O2 adsorbed on PF3-precovered Rh(111) with 3.0 PF3 per nm², lateral cell area: 1.01 nm² by rev-vdW-DF2 → Bader net charge Q_ads -0.73 e, ΔΦ (after minus before adsorption) 0.12 eV, wavenumber of the stiffest harmonic adsorbate mode 671 cm-1
NH3* + F* → NH2* + HF* over Al/Cu-terminated η2-CuAl(001), axes labelled so that b < c < a by harmonic transition-state theory on RPBE//rev-vdW-DF2 → log₁₀(k_−1/s⁻¹), reverse step, per site with θ = 1 for each reacting adsorbate, T = 300 °C 9.1
fluorinated rutile SnO2(110) slab with 9.3 surface F per nm², reaction Sn* + 4 F* + 3 iPrOH(g) → Sn vacancy + SnF(OiPr)3(g) + 3 HF(g) at a top Sn atom (originally bonded to 5 O and 1 F), A = 1.29 nm² per surface cell by r2SCAN+rVV10 (remark: this method missed its lab check on which materials etch; sensitive to the slab's thickness) → overall reaction energy, normalised to the number of atoms removed 6.58 eV
zincblende gallium(III) antimonide, Hf replacing Ga, +1 charge state, excluding phonon scattering by free carriers by PBEsol (partly with r2SCAN force constants) + T-matrix and Boltzmann transport (remark: the same calculation in r2SCAN missed its lab check on dopants that give free carriers; the defect's scattering is probably a little low; the host's gap nearly or wholly closes in this functional) → defect concentration for a 10% reduction in lattice thermal conductivity at 300 K 1.5e+18 cm^-3, defect concentration for a 50% reduction in lattice thermal conductivity at 300 K 4.2e+19 cm^-3
w-aluminium nitride, Si-vacancy pair (Si_Al–Va_N), charge -3, spin 1/2, about Cs symmetry, nucleus: Al with 4 N at 1.83 to 2.03 Å, 2.77 Å from the atom with the most spin by HSE06 → atomic spin population (Voronoi partitioning) -0.002 electrons, PAW-sphere s spin population of the atom -0.001 electrons, p-orbital spin population in the atom's PAW sphere -0.002 electrons
In-Ga-Zn oxide (amorphous, 1:1:2 metal atomic ratio), Ga atom (with a share of the trapped electrons; neighbours O at 1.87, 1.89 and 1.94 Å; nearest metal Zn at 2.34 Å; 2.52 Å from the defect) at interstitial H (charge -1; as a hydroxyl; nearest metals Ga at 2.3 Å, Zn at 2.5 Å, Ga at 2.5 Å, Ga at 2.8 Å and Zn at 3.0 Å) by r2SCAN (remark: a learned potential made the glass; metals trap two of the electrons, and in HSE06 such forms are almost never as stable as charge +1; includes a lasting rearrangement of the glass) → increase in s-electron count within the atomic sphere relative to the same atom without the defect 0.10
heavily Be-doped Si3Ge (P-4m2) with 2.08% substitution on the Si sublattice (7.5×10²⁰ cm⁻³), ordered alloy, periodic neutral dopants, 2Si+2Ge neighbor site, undoped r2SCAN lattice parameters, site sym. mm2, w/o SOC by LAK on r2SCAN geometries (remark: not checked against measurements; another form is close in energy, and other methods may prefer it) → hole Fermi energy Ev − EF of the undoped host at equal hole density in the rigid-band approximation 0.422 eV, DOS(EF) of the pristine host under equivalent rigid-band hole doping 6e+21 per eV per cm³
clean (2 × 1) Si(001) surface, band of the umbrella of SiH3 bonded to C (mixed with the antisymmetric deformation of SiH3 bonded to C; one mode per cell) at the reacting site after the step SiH4(g) → SiH3* + H* (at the two atoms of one dimer (bare Si and bare C)), A_cell = 2.4 nm² by rev-vdW-DF2 (remark: not checked against measurements; another conformer than in r2SCAN+rVV10; the product may have lower forms) → infrared band strength per cell for out-of-plane polarisation 55 km/mol